Within r²SCAN+rVV10, the reaction Ga-O + HF → Ga-F + H-O of one molecule with one Ga-O bond in a-Ga2O3 (local geometry of one bond selected for a low transition state: length 1.84 Å, Ga–O–Ga angles involving it 94° and 118°, 4 O nearest neighbours at the attacked Ga, 3 Ga at the leaving O) (remark: this method missed its lab check on reaction energies; a learned potential made the glass; other bonds change too; the search is unsure in glasses with a metal; the attacked bond doesn't fully break) is found to have a ΔG of reaction at 25 °C, 1 bar per gas of -0.50 eV, a ΔG of reaction at 400 °C, 1 bar per gas of 0.05 eV and a ΔG of reaction at 900 °C, 1 bar per gas of 0.76 eV.
F-decorated O vacancy near the interface of amorphous ZrO2 on amorphous Al2O3 (0.1 Å from interface 1 on the amorphous Al2O3 side) was studied in HSE (remark: one site in one model; the glass itself may hold the carrier; the defect moves or rebonds away from this site; includes a wider rearrangement of the stack; this method missed its lab check), where its E_t − E_v (+1/-1), a-ZrO2 equals 4.59 eV.
Re_i in hexagonal AlTi2C (P6_3/mmc) was studied in r²SCAN (remark: not checked against measurements), where its solution energy of Re relative to bulk Re equals 1.65 eV.
The F_C–As_Si pair in 4H-carborundum (P6_3mc) (4H polytype, charge +1, spin 1/2, on the hexagonal site of Si and the quasi-cubic site of C, about C1 symmetry, nucleus: As with 3 C at 1.96 to 2.00 Å, part of the defect, 3.16 Å from the atom with the most spin) was studied in DD-PBE0 on HSE06 geometries, where its arsenic-75 quadrupolar coupling constant C_Q equals -165 MHz and its spin density integrated over the atom's Voronoi cell equals 0.069 electrons.
Within r²SCAN with a full core hole, an O atom (neighbours Ga at 1.86 Å (which has 4 O), In at 2.09 Å (4 O), In at 2.10 Å (6 O)) in non-crystalline In–Ga–Zn oxide with [In]:[Ga]:[Zn] = 2:1:2 (non-defective cell, melt-quench realization 7, spectrum broadened by 1 eV, photon energies calibrated using the experimental ZnO peak) (remark: such values missed their lab check; a learned potential made the glass) is found to have an oxygen K-edge photoabsorption onset (defined by σ reaching 0.25 Mb) of 532.01 eV, a center of mass of the O K-edge XAS spectrum between 528 and 548 eV of 538.24 eV, an O K-edge XANES peak energy (peak 1 of 4) of 533.5 eV, an O K-edge photoabsorption peak location (no. 2 of 4) of 535.6 eV, an O K-edge absorption peak energy (3rd of 4 peaks) of 537.8 eV and an energy of the 4th of 4 peaks in the oxygen K-edge X-ray absorption spectrum of 539.9 eV.
Os_Sn in cassiterite (stannic oxide) (charge +1, spin 3/2, about D2h symmetry) was studied in HSE, where its total spin population on the O atoms equals 0.82 electrons, its total spin population on the Os atoms equals 2.12 electrons and its total spin population on the Sn atoms equals 0.06 electrons.
The Ti_Al–Sc_Al pair in wurtzite aluminium nitride (charge -1, spin 1, about Cs symmetry, nucleus: Al with 4 N at 1.84 to 1.90 Å, 3.18 Å from the atom with the most spin, mean of 2 alike) was studied in DD-PBE0 on HSE06 geometries, where its ²⁷Al nuclear quadrupole coupling constant (NQCC) equals -3.66 MHz and its spin density integrated over the atom's Voronoi cell equals 0.008 electrons.
One CO2 molecule in amorphous GeS2 (at one cell's bottleneck, centred 1.87 Å from the nearest atom of the undisturbed glass, closest contact O to S 2.87 Å) was studied in transition-state theory on r²SCAN+rVV10 (remark: not checked against measurements; a learned potential made the glass; may hold only below about 10^5 Pa; uncertain by an order of magnitude or more; a real film may be far more permeable), where its log10(P in mol/m/s/Pa) for the given cell, dilute-gas regime, 25 °C equals -23.4.
An In atom (neighbours O at 2.05, 2.09, 2.13, 2.16 and 2.18 Å; nearest metal Zn at 2.94 Å; 4.96 Å from the defect) at an O vacancy with one H 3.4 Å away (charge 0; as H on metal; the missing O was bonded to 2 Ga and 1 Zn; the metals nearest to the vacant site are Ga at 1.3 Å, Ga at 2.0 Å, Zn at 2.6 Å, Zn at 3.1 Å and Zn at 3.4 Å) in non-crystalline In–Ga–Zn oxide with [In]:[Ga]:[Zn] = 1:1:2 was studied in r²SCAN (remark: a learned potential made the glass; this form is never the stable one in HSE06), where its spin-up minus spin-down s-electron count in the atomic PAW sphere equals 0.003 electrons, its l = 1 projected spin population in the atom's PAW augmentation sphere equals 0.002 electrons and its d-orbital spin population in the atom's PAW sphere equals 0.001 electrons.
Within r²SCAN+rVV10, the band of the Si-O stretch of OH bonded to Ga and Si (one mode per cell) at the reacting site before the step Ga-O-H* + HfCl4 → Ga-O-HfCl3* + HCl (earlier: GaMe3 binds at O-H and loses Me as CH4, then H2O replaces the grafted group's Me with OH, releasing CH4 (twice)) on low-cristobalite SiO2(101) (single-silanol coverage: 4.9 nm⁻²) (cell area 1.6 nm²) (remark: not checked against measurements) is found to have a surface-normal component of the infrared intensity per cell of 11 km/mol.
Pbca-phase Hf0.5Zr0.5O2:La (La on 6.25% of cation sites) with compensating vacancies on 1.56% and further uncompensated vacancies on 1.56% of O sites (fully relaxed, single Hf15Zr15La2O62 SQS) was studied in HSE06 on r²SCAN+rVV10 geometries (remark: not checked against measurements), where its HOMO energy relative to the polar Pca2_1 phase, anion-aligned equals 0.13 eV and its CBM position referenced to the CBM of the polar Pca21 phase, using anion alignment equals 0.14 eV.
Within harmonic transition-state theory on r²SCAN+rVV10//rev-vdW-DF2, the reaction Rh(EtCp)(cod)* → Rh(cyclo[CCH2CH2CHCHCH2CH2CH])(EtCp)* + H* on Rh(211) precovered with 11.2 H per nm² (1.78 nm² cell, cod: 1,5-cyclooctadiene) (remark: the same calculation in rev-vdW-DF2 missed its lab check on clean surfaces' barriers; an adsorbate's ring lies on the surface, and has nearly left its metal; the barrier may be too high, as the path starts above the reactants' lowest state; the slab's lower magnetic state isn't used; may be too fast, as any rise to the separated fragments isn't counted) is found to have a log₁₀ of the forward rate constant k_f (s⁻¹) at 200 °C of 7.3, a log₁₀ of the forward rate constant k_f (s⁻¹) at 300 °C of 8.3 and a log₁₀ of the forward rate constant k_f (s⁻¹) at 400 °C of 8.9.
Within transition-state theory on r²SCAN+rVV10, a manganese adatom on gold (100) (remark: this method missed its lab check on barriers) is found to have an adatom hop rate per path along the easy diffusion direction at 25 °C of 1.0 s⁻¹, an adatom hop rate per path along the easy diffusion direction at 100 °C of 360 s⁻¹, an adatom hop rate per path along the easy diffusion direction at 250 °C of 280000 s⁻¹ and an adatom hop rate per path along the easy diffusion direction at 400 °C of 1.1e+07 s⁻¹.
Within rev-vdW-DF2//r²SCAN+rVV10, the reaction H2Se(g) → SeH* + H* (dissociative adsorption; SeH goes to the Si adatom and H to the Si rest atom) at an adatom and the nearest rest atom (bare Si and bare Si) on bare Si(111)-(2×2) surface with adatoms (1.54 nm² surface cell) (remark: not checked against measurements) is found to have an overall reaction energy, from the separated reactants to the product of -2.18 eV.
Within TASK, near-interface Ga_Si in an a-SiO2/a-InGaZnO4 stack (5.7 Å from interface 1 in a-SiO2, coordinated by 4 O) (remark: one site in one model; involves a charge at which the stack's own anions bond to each other; the same calculation in HSE06 missed its lab check) is found to have an effective correlation energy U for defect charge q = 0 of 1.12 eV.
Within optB88-vdW//rev-vdW-DF2, F atom transfer from adsorbed SiFI2 to the Si-terminated Mo5Si3(110) surface, leaving SiI2* (remark: not checked against measurements) is found to have a surface reaction energy ΔE, each adsorbate in its own cell of -0.04 eV.
Within harmonic transition-state theory on r²SCAN+rVV10//rev-vdW-DF2, the reaction HCOOH* → CHOH* + O* on Mo(110) precovered with 1.1 PhMe per nm² (1.75 nm² cell) (remark: the same calculation in rev-vdW-DF2 missed its lab check on clean surfaces' barriers; any barrier to entering the layer is left out) is found to have a log10 γ (reaction probability per gas-phase collision with the surface, no blocking by the layer, 300 °C) of 0.0.
The reaction Hf* + dmpe(g) → Hf(dmpe)* (dmpe = 1,2-bis(dimethylphosphino)ethane) at a top Hf atom (originally bonded to 4 O and 3 Cl) on chlorinated monoclinic HfO2(-111), with 9.2 Cl per nm² (1.31 nm² cell) was studied in ωB97M-V//r²SCAN+rVV10 (remark: not checked against measurements; includes the strain of a crowded layer; may include a rearrangement of the surface), where its reaction energy of the ligand uptake step equals -2.12 eV.
Within HSE06 + one-dimensional multiphonon theory, Te on O's site in bixbyite In2O3 (Ia-3) (net spin 1 μB at charge +1 and 0 μB at charge 0) (remark: one charge is never the lowest (negative U); other routes probably dominate; depends on where the coupling is taken; such values missed their lab check badly, and real capture can be far faster) is found to have a direct non-radiative multiphonon capture cross-section for electrons at room temperature, defect initially in charge state +1 of 6.1e-16 cm², a direct non-radiative multiphonon capture cross-section for electrons at 150 K, defect initially in charge state +1 of 4.7e-16 cm², a direct non-radiative multiphonon capture cross-section for electrons at 450 K, defect initially in charge state +1 of 6.1e-16 cm², a C_n (300 K, direct multiphonon capture, defect charge q = +1 before capture) of 1.5e-08 cm³/s and an E_σ for electron capture near 300 K, initial charge state q = +1 of 0.00 eV.
Within transition-state theory on r²SCAN+rVV10, the etch step CH2F2(g) → CH2F (on 1 O) + F (on 1 Ge) (CH2F2 breaking its C-F bond) on clean rutile GeO2(110) surface (1.07 nm² surface cell) (remark: not checked against measurements; sensitive to the slab's thickness) is found to have a log10 of the rate of passage through the TS in s⁻¹ per free site from the gas-phase reactant at 1 Torr and 250 °C of -3.4, a log10 of the rate of passage through the TS in s⁻¹ per free site from the gas-phase reactant at 1 Torr and 600 °C of -1.4, a log₁₀[k(25 °C)/s⁻¹] for reaction from the adsorbed complex of -8.5, a log₁₀[k(250 °C)/s⁻¹] for reaction from the adsorbed complex of 0.5 and a log₁₀[k(600 °C)/s⁻¹] for reaction from the adsorbed complex of 5.3.
near-interface Si_Hf in an a-HfO2/a-InGa3Zn2O8 stack (0.8 Å from interface 2 in a-HfO2, coordinated by 6 O) was studied in HSE (remark: one site in one model), where its total spin moment in charge state 0 equals 0.00 Bohr magnetons, its nearest-neighbor distance of the Si atom, to O, charge state 0 equals 1.727 Å and its atomic charge of Si in the intrinsic atomic orbital basis, charge state 0 equals 1.64 e.
Al_Pb in galena (lead sulphide) (Fm-3m) was studied in DD-RSH-CAM, where its nearest-neighbour distance d_NN of Al (neighbour: S), charge +1 equals 2.28 Å and its Δr(Al) from the lattice site, q = +1 equals 0.66 Å.
Within PBEsol on r²SCAN geometries, Bi_Ti in orthorhombic TiSi2 (titanium disilicide) (Fddd) (remark: not checked against measurements) is found to have a Bi impurity formation energy, referenced to bulk Bi and bulk Ti of 5.93 eV.
Within r²SCAN on HSE06 geometries, the Mn_Ga–As_N pair in wurtzite gallium(III) nitride (charge -1, spin 5/2, about C3v symmetry, nucleus: Ga with 4 N at 1.90 to 1.96 Å, 3.23 Å from the atom with the most spin, mean of 6 alike) (remark: the isotropic part lacks core polarization; in a test radical the isotropic part was over 25% off the all-electron value) is found to have an A_iso(⁶⁹Ga) of 15.4 MHz and a dipolar hyperfine coupling T(⁶⁹Ga) (A∥ = A_iso + 2T) of 0.66 MHz.